With r2SCAN meta-GGA, we obtain for the (001) surface plane of protactinium dicarbide (I4/mmm, No. 139) (C termination above Pa) an outward displacement of the outermost C atoms relative to the slab centre of -0.04 Å.